First-principles data

Compound, Space group, Case, Method, Remark, Result
HCHO* → CH2* + O* on EtCp-precovered Ru(0001) (1.9 EtCp/nm²), -, 1.59 nm² of surface per periodic cell, r2SCAN+rVV10//rev-vdW-DF2, the same calculation in rev-vdW-DF2 missed its lab check on clean surfaces' barriers, activation barrier from the adsorbed reactant 0.93 eV; reverse activation barrier from the separately adsorbed products 2.15 eV
gaseous FeF, -, -, r2SCAN-D4//PBE0-D3(BJ), a ground state's spin is unsure, energy of the broken-symmetry quartet relative to the sextet 28.3 kJ/mol
"HfO2:Sc (Pca2₁, 12.5% cation-site substitution, 3.12% of O sites vacant for charge balance)", -, "cell and ions relaxed to zero stress, single Hf28Sc4O62 SQS cell, single-domain state, 1 along the long axis, 3 along P measured from the fluorite phase", r2SCAN+rVV10, not checked against measurements, piezoelectric constant e33 -0.97 C/m²; piezoelectric constant e31 -0.88 C/m²; piezoelectric constant e32 -1.02 C/m²; piezoelectric constant e15 -0.07 C/m²; piezoelectric constant e24 0.59 C/m²
Sc(CH3NC(CH3)NCH2)Cp2 adsorbed on Sc/Si-terminated ScSi(010) (axes c < a < b), -, -, rev-vdW-DF2, the program warned about an electronic state, net Bader charge on the adsorbate -1.30 e; work function change on adsorption (one adsorbate per 1.6 nm²) -0.11 eV; highest harmonic wavenumber of the adsorbate 3205 cm-1
tetragonal BaTiO3, P4mm, F interstitial defect (F_i), HSE06, the perfect host is probably unstable at 0 K; the guest may have taken a host atom's site; this charge state isn't settled, "distance from the F atom to its nearest neighbour, Ti (charge +3) 2.12 Å"
O vacancy in an m-HfO2(001) stack contacted on both sides by TaC(001) electrodes, -, "distance to the outermost electrode plane 6.3 Å, interface 1, in HfO2 (monoclinic), coordination 3 Hf, sheet density 7.5×10¹³ cm⁻²", HSE06, one site in one model; not checked against measurements, formation energy at the electrode's Fermi level (against O2 molecules) 6.18 eV; scavenging energy to move this site's O into the electrode (negative if favourable) (between the electrode's inner atoms) 7.67 eV; scavenging energy to move this site's O into the electrode (negative if favourable) (in a vacancy of C that the electrode already has) 3.89 eV; energy to move this site's O to the nearer interface (negative if favourable) 2.57 eV
RuOCl2⁺ formation from gas-phase RuOCl3 (e⁻ + RuOCl3 → RuOCl2⁺ + Cl + 2e⁻), -, -, r2SCAN-D4//ωB97X-D3(BJ), not checked against measurements, thermochemical threshold energy at 0 K 12.16 eV
dissociation of adsorbed AlI2 into AlI* and I* on Al-terminated θ-CuAl2(001), -, -, rev-vdW-DF2, -, Al-I distance in the transition state (breaking bond) 3.37 Å; magnitude of the transition state's imaginary frequency (rigid slab) 26 cm-1; net Bader charge on the adsorbate in the transition state -0.96 e; zero-point correction to the forward barrier -0.02 eV
Zn/Si co-substituted wurtzite AlN with cation-site fractions of 8.33% Zn and 8.33% Si, -, "(0001)-oriented film at -3% biaxial strain, single Al40Zn4Si4N48 special quasirandom structure", r²SCAN, not checked against measurements, longitudinal sound speed along c at open circuit 11.31 km/s
the reaction Al(N(CH3)2)3* + Ti(N(CH3)2)2Cl2* → Al(N(CH3)2)3Cl* + Ti(N(CH3)2)2Cl* on Al-terminated Al3Ti(110), -, -, RPBE//rev-vdW-DF2, this method puts whole depositions too far uphill, reaction energy (each species adsorbed separately) 0.21 eV
amorphous In-Zn oxide (In:Zn = 1:3), -, "O atom (bonded to 3 In and 1 Zn; 3.62 Å from the defect) at an O vacancy (charge 0; the missing O was bonded to 1 In and 3 Zn; nearest metals Zn at 1.7 Å, Zn at 1.9 Å, In at 2.2 Å, Zn at 2.4 Å and Zn at 3.1 Å)", LAK on r2SCAN geometries, such values missed their lab check; a learned potential made the glass; it may ionize in a larger cell, quadrupole coupling C_Q of ¹⁷O 3.24 MHz
Ga on Ge's site in free-standing monolayer GeS (puckered), -, -, rev-vdW-DF2, "a lower bound, as the guest's own compounds aren't counted; not checked against measurements", "formation energy when neutral (Ge-rich, with Ga from solid Ga) 0.27 eV; formation energy when neutral (S-rich, with Ga from solid Ga) -0.20 eV"
α-quartz SiO2, P3221, "F on O's site next to F on O's site, charge -1, spin 1/2, about C1 symmetry, nucleus: Si with 3 O at 1.65 to 1.68 Å and 1 Si at 2.35 Å, 2.35 Å from the atom with the most spin", r2SCAN on HSE06 geometries, this charge is never the stable one, net spin on the atom (in its Voronoi cell) 0.236 electrons
"K single atom on pristine 1T-phase ZrS2 monolayer, free-standing", -, -, rev-vdW-DF2 on r2SCAN+rVV10 geometries, the same calculation in r2SCAN+rVV10 missed its lab check; may not be converged, energy relative to the free atom (at the transition state for passing through) 2.97 eV
cubic Ni, Fm-3m, "N hopping between interstitial positions, ferromagnetic state", RPBE, this method missed its lab check on diffusivities, migration barrier for diffusion in three dimensions (without zero-point energy) 1.25 eV; migration barrier for diffusion in three dimensions (with zero-point energy) 1.23 eV
gas-phase reaction AuMe(thf) → AuMe + THF, -, thf: tetrahydrofuran, ωB97M(2)//PBE0-D3(BJ), this method missed its lab check, bond dissociation enthalpy at 298 K 94.1 kJ/mol
rock-salt MgO, -, "P hopping between interstitial positions, path: the lowest for long-range travel, charge +3", HSE06, not checked against measurements, migration barrier 1.88 eV
amorphous InGaZnO4 quenched at 3 K/ps, -, "O atom (bonded to 1 In, 1 Ga and 2 Zn; 3.82 Å from the defect) at interstitial H (charge -1; as H on metal; nearest metals Ga at 1.6 Å, Zn at 1.8 Å, Zn at 2.5 Å, Ga at 2.6 Å and Zn at 2.7 Å)", r²SCAN, "not checked against measurements; a learned potential made the glass; usually not the lowest form at this charge; without the cell's charged background, about 0.2 eV higher per unit of positive charge; with the core hole its sign may differ", initial-state O 1s binding-energy shift (relative to its element's mean in the defect-free film) 0.26 eV; initial-state O 1s binding-energy shift (relative to the same atom without the defect) -0.26 eV
aqueous cleavage of the Hf-O bond of Hf(OH)3-OHf(OH)3 (a cluster model of HfO2) by oxalic acid, -, "explicit solvation by 3 further H2O, 1 mol dm⁻³ etchant, mechanism in which the metal first coordinates the new ligand", PBE0-D3(BJ)/SMD//B3LYP-D4, "this method missed its lab check; rough, as its top isn't a saddle; the metal has fewer neighbors than in many solids, so may react far more easily than its film; the metal may hold too few waters; ωB97M-V's barriers on metals are below measured ones; forms with a further bridge, which can be much lower, were left out", "Gibbs energy barrier at 25 °C (largest rise from the reactants or any minimum reached first) 54.1 kJ/mol; log10 of the Eyring rate per bond in s⁻¹ (25 °C, 1 mol/L of etchant) 3.3"
a-In–Ga–Zn–O with cation ratio In:Ga:Zn = 1:4:1, -, "Ga atom (neighbours O at 1.83, 1.85, 1.85 and 1.86 Å; nearest metal Ga at 3.12 Å; 4.41 Å from the defect) at an O vacancy (charge +1; the missing O was bonded to 1 In and 2 Ga; nearest metals Ga at 1.7 Å, Ga at 2.2 Å, In at 2.5 Å, Ga at 3.1 Å and Ga at 3.4 Å)", r²SCAN, not checked against measurements; a learned potential made the glass; this method's Ga and In couplings were 30 to 70% too small in two measured radicals; the isotropic part lacks core polarization; this form is never the stable one in HSE06, isotropic ⁶⁹Ga hyperfine coupling 57.0 MHz; principal ⁶⁹Ga hyperfine value (smallest in size) 53.7 MHz; principal ⁶⁹Ga hyperfine value (middle in size) 54.1 MHz; principal ⁶⁹Ga hyperfine value (largest in size) 63.0 MHz
gas-phase ion-pair formation e⁻ + ZnH(NHtBu) → ZnH⁻ + NHtBu⁺ (rearranged) + e⁻, -, -, r2SCAN-D4//ωB97X-D3(BJ), not checked against measurements, thermochemical threshold energy at 0 K 7.47 eV
SiO2 on (110)-oriented Si, -, Si atom (bonded to 3 Si at 2.36 to 2.51 Å; 2.1 Å from the defect's centre; 4.4 Å into the Si from the interface) at a Si vacancy (charge 0; 4.8 Å into the Si from the interface) in a stack, PBEsol ΔSCF on HSE06 geometries, atoms' shifts narrowly missed their lab check; one small model of the interface; the frozen core made Si's shifts 12% too large in test molecules, core-level Si 2p binding-energy shift (relative to the mean line inside the Si without the defect) 0.19 eV; initial-state part of the Si 2p shift (relative to the mean line inside the Si without the defect) 0.60 eV; final-state (screening) part of the Si 2p shift (relative to the mean line inside the Si without the defect) -0.41 eV
a shorted capacitor of wurtzite Al0.75Sc0.25N (0001) between B-ended TiB2(0001) electrodes, -, "8 cation planes thick, ordered alloy with zigzag chains of the rarer cation, AlB2-type TiB2 strained to fit the film, abrupt single-domain model, planes counted from the interface that the polarization points away from", r2SCAN+rVV10, not checked against measurements; the electrode is strained by up to 6.8%, out-of-plane polar cation-anion offset in cation plane 7 0.57 Å; out-of-plane polar cation-anion offset in cation plane 8 0.60 Å
reaction SiHCH3* → CH3* + SiH* on Si/Ti-terminated C54-TiSi2(131) (axes a < b < c), -, -, RPBE//rev-vdW-DF2, not checked against measurements, reaction energy (each species adsorbed separately) 0.39 eV
a-In–Ga–Zn–O with cation ratio In:Ga:Zn = 2:1:2, -, "Ga atom (bonded to 4 O; to 5 O without the defect; 3.23 Å from the defect) at an O vacancy holding two H (charge 0; as two H on metals; the missing O was bonded to 1 In, 1 Ga and 2 Zn; nearest metals Zn at 2.0 Å, Zn at 2.0 Å, Ga at 2.5 Å, In at 2.8 Å and Zn at 3.1 Å)", r²SCAN, such values missed their lab check; a learned potential made the glass; includes a lasting rearrangement of the glass, quadrupole coupling C_Q of ⁷¹Ga 21.9 MHz; field-gradient asymmetry η 0.65
(0001) surface of β-Si3N4 with NH2 and NH coverages of 6.0 and 6.0 nm⁻², -, "C atom (bonded to 3 H and C; one of 3 alike) of intact adsorbed AlEt3, adsorbed at a surface density of 0.67 × 10¹⁴ per cm²", PBEsol ΔSCF on r2SCAN+rVV10 geometries, not checked against measurements, core-level C 1s binding-energy shift (relative to C bonded to 3 H and C in gaseous AlEt3) -2.08 eV
dissociative attachment process e + AlH2Br → Br + AlH2⁻ in the gas phase, -, -, B2GP-PLYP-D3(BJ)//ωB97X-D3(BJ), not checked against measurements, thermochemical threshold energy at 0 K 3.47 eV
FSG dielectric (SiOF) with [F] = 7 at.% (Si36F8O68), -, "one Cl2 molecule, one amorphous cell, at its Si8O8 ring bottleneck, nearest atom 2.44 Å from the center in the gas-free matrix, minimum penetrant–matrix distance Cl–O 2.84 Å", transition-state theory on r2SCAN+rVV10, not checked against measurements; the glass is a bond-switching model; uncertain by an order of magnitude or more; a real film may be far more permeable, "log10 of the permeability in mol/(m s Pa) (that cell's, dilute gas, 200 °C) -25.4; log10 of the permeability in mol/(m s Pa) (that cell's, dilute gas, 400 °C) -22.6; log10 of the permeability in mol/(m s Pa) (that cell's, dilute gas, 900 °C) -19.6"
the reaction Ni(tmeda)Cl2* + Si* → Ni(tmeda)Cl* + SiCl* on Ni-terminated δ-Ni2Si(100) (axes b < a < c), -, tmeda: tetramethylethylenediamine, optB88-vdW//rev-vdW-DF2, this method puts whole depositions too far uphill; the surface itself rearranges, reaction energy (each species adsorbed separately) -1.00 eV
H interstitial in amorphous In-Ga-Zn-O (In:Ga:Zn = 3:2:1), -, "O–(3 In, 1 Zn) sites, mean value", r²SCAN, a learned potential made the glass; not checked against measurements, energy relative to the average O site (charge +1) -0.03 eV
first transition state in the aqueous cleavage of the Zr-O bond of Zr(OH)3-OZr(OH)3 (a cluster model of ZrO2) by H2O2 (keeping its O-O bond), -, "3 further explicit waters, etchant at 1 mol/L, a path on which the metal first binds the new group; at this point: Zr-O forms", ωB97M-V/SMD//B3LYP-D4, -, Zr-O Wiberg bond order (bond to the leaving group) 0.89; intrinsic atomic orbital charge on the central Zr 1.77 e; intrinsic atomic orbital charge on the leaving O -0.83 e; Zr-O Wiberg bond order (forming bond) 0.06
Ni at the coincidence interface between Cu(111) and bcc Ta(110), -, "solute coverage 1 atom per 0.78 nm², 14:10 coincidence cell, 10.2° rotation, Ta strained 3.1% and -2.7%", RPBE, "the same calculation in r2SCAN missed its lab check; an idealized interface, with no sites tried inside the Ta; the conductor would break within itself first", Rice-Wang change in the work of separation per solute atom (negative if embrittling) (solute on the Cu fracture surface) 0.29 eV